DFT results

| compound | space group | case | theory | remark | surface energy [J/m²] |
|---|---|---|---|---|---|
| monoclinic InZnAsTe | Cc, no. 9 | (2 2 1) slab | r2SCAN+rVV10 | - | 0.57 |
| hexagonal Rh₃Co | P6₃/mmc, no. 194 | (30-31) slab | r2SCAN meta-GGA | - | 2.37 |
| triclinic TiZn₄Mg₁₁S₁₆ | P1, no. 1 | (3 -3 2) slab | r2SCAN meta-GGA | - | 0.60 |
| rhombohedral Ga₂Co₅La₂ | R-3m, no. 166 | (10-17) slab | r2SCAN meta-GGA | - | 1.32 |
| LaSiBO₅ stillwellite | P3₁, no. 144 | (10-10) slab | r2SCAN meta-GGA | - | 1.09 |
| monoclinic Ir₃Co₂ | C2/m, no. 12 | (1 0 1) slab | r2SCAN meta-GGA | - | 2.66 |
| orthorhombic Zr₂HfSc₆ | Amm2, no. 38 | (1 0 4) slab | DFT (PBEsol) | - | 1.54 |
| zinkosite (zinc sulfate) | - | (1 1 1) slab | r2SCAN meta-GGA | - | 0.60 |
| orthorhombic Nb₄Bi₅AgO₁₈ | Pmc2₁, no. 26 | (1 1 1) slab | r2SCAN meta-GGA | - | 0.86 |
| triclinic Bi₄PtRh₃SrK | P-1, no. 2 | (0 1 1) slab | r2SCAN+rVV10 | - | 0.82 |
| tetragonal ordered Cd₀.₅Zn₀.₅Te | I-42d, no. 122 | (1 0 2) slab | r2SCAN meta-GGA | - | 0.29 |
| Ca5Al6V4O24 | C2 | (110) surface | r2SCAN meta-GGA | perhaps lowered by a distortion | 0.85 |